Computed values

Calculations on the point defect Mn_In in zinc-blende InAs (F-43m, #216) (charge state -1, 5 unpaired electrons) with r²SCAN (remark: the host's gap nearly or wholly closes in this functional) yield a longitudinal force constant ΦL(Mn–As) for the 4 As atoms nearest to Mn of 4.3 eV/Å².